DFT (r2SCAN) gives In substituting for Sn (site 2 of 2) in ZrTaSn2S8 (P2/m) (1 in 4) (remark: doubtful: the average over energy may be far from the value at the Fermi level itself, and can even change the other way) an electronic DOS in a window of about ±0.4 eV centered on the Fermi energy of 0.316 states/eV per atom.